Simulation summary

When the etch step (*Ge)3GeCl + HF(g) → (*Ge)2GeClF + *GeH (HF breaking the Ge-Ge back bond) on Ge(111):Cl (1 Cl per top Ge) (A_cell = 1.25 nm²) is calculated with r2SCAN+rVV10, the Ge-F distance at the transition state (a bond that the reaction forms) is 1.91 Å, the Ge-H distance at the transition state (a bond that the reaction forms) is 1.73 Å, the fluorine–hydrogen separation in the transition state for the bond that breaks is 1.17 angstrom, the TS bond distance of the Ge–Ge bond cleaved in the reaction is 3.17 angstrom and the lower bound on the imaginary frequency of the transition state is 650 cm⁻¹.